## In3Ag5O4 (Cm)
rev-vdW-DF2 results
ρ: 6.809 g/cc
average nearest-neighbor distance ⟨d_NN⟩: 2.107 Å
lattice parameter a: 6.518 Å
b-axis lattice constant: 6.759 Å
unit cell dimension c: 10.54 Å
β (conventional cell): 95.42 degrees

## W2CrO9 (P4/mmm)
MS2 results
density of electronic states g(E) within roughly 0.4 eV on either side of the Fermi level: 0.410 states/eV per atom
maximum site-projected spin moment: 1.437 Bohr magnetons

## hexagonal perovskite CsMgCl3, +1.5% uniaxial deformation along [0001]
PBE results
remark: without LO-TO splitting
top zone-centre optical mode: 352 cm-1

## RuNiCl6, sheet, -1% biaxial strain in its plane
RPBE results
computed minimum direct energy gap: 0.454 eV

## CsCl-type CsBr (Pm-3m), -1.2% biaxial strain in the (110) plane
LDA results
frequency of the lowest Γ-point optical mode (negative values denote imaginary frequencies): 82.50 cm-1

## TiSSe (P-3m1)
rVV10 results
average volume per atom: 21.0 Å³ per atom

## L12 Ni3Mn (Pm-3m)
r2SCAN results
density of electronic states g(E) within roughly 0.2 eV on either side of the Fermi level: 0.479 states/eV per atom
DOS spin polarization near E_F: -33.75 %
Hill shear modulus: 97.33 GPa
Young's modulus E in the Hill approximation: 249.2 GPa
elastic stiffness constant C11: 261.9 GPa
elastic stiffness constant C12: 152.5 GPa

## In6P5As (C222), biaxial ε_∥ = -1.2%, (001) plane
r2SCAN results
average volume per atom: 25.9 Å³ per atom